According to rev-vdW-DF2, Sn_2 on unpassivated Si(100) p(2×2) (buckled-dimer reconstruction) (best structure from the search, no reaction with the substrate) (remark: the same calculation in r2SCAN+rVV10 missed its lab check; may include a change of the surface itself) has an E_b = [n E_adatom/slab − E_cluster/slab − (n − 1) E_slab]/n of 0.21 eV and a binding energy of one atom to the rest of the adsorbed cluster, relative to an isolated adatom (positive if bound) of 0.43 eV.